Calculated properties

When an O atom (neighbours In at 2.04 Å (which has 6 O), In at 2.09 Å (6 O), In at 2.18 Å (5 O)) in amorphous In-Ga-O with In:Ga = 2:1 (sample from quench run 6, no defects, structurally rearranged to lower energy, line broadening of 1 eV, absolute energy scale set by the measured peak of ZnO) is calculated with LAK with a full core hole on r²SCAN geometries (remark: such values missed their lab check; a learned potential made the glass), the oxygen K-edge XAS onset (0.25 Mb cross-section threshold) is 531.33 eV, the center of mass of the O K-edge XAS spectrum between 528 and 548 eV is 538.37 eV, the oxygen K-edge absorption peak energy (1st of 2 peaks) is 533.1 eV and the position of the 2nd of 2 oxygen K-edge absorption peaks is 540.2 eV.
We ran LAK with a full core hole on r²SCAN geometries on an O atom (neighbours Ga at 1.93 Å (which has 5 O), Zn at 2.09 Å (4 O), Zn at 2.09 Å (4 O), In at 2.17 Å (6 O)) in InGaZnO$_4$ in a low-density amorphous state at 4.75 g/cm³ (sample 7, generated by quenching, no defect introduced, smeared by 1 eV, energy axis anchored to the peak position measured for ZnO) (remark: such values missed their lab check; a learned potential made the glass) and found that its oxygen K-edge XAS onset (0.25 Mb cross-section threshold) is 531.97 eV, its center of mass of the O K-edge XAS spectrum between 528 and 548 eV is 538.62 eV, its oxygen K-edge absorption peak energy (1st of 3 peaks) is 534.8 eV, its position of the 2nd of 3 oxygen K-edge absorption peaks is 538.5 eV and its position of the 3rd of 3 oxygen K-edge X-ray absorption peaks is 545.9 eV.